Computed values

## clean 4H-SiC (11-20), surface Si atom (bonded to 3 C, and to S of the adsorbate; 0.1 Å below the adsorbate-free surface's top heavy atom) beside intact adsorbed EtSH, adsorbed at an areal density of 0.93/nm²
r2SCAN+rVV10 results
remark: at best metastable, as a reacted form is lower
shortest Si–C bond: 1.80 Å
longest Si–C bond length: 1.89 Å
d(Si–S_ads): 2.34 Å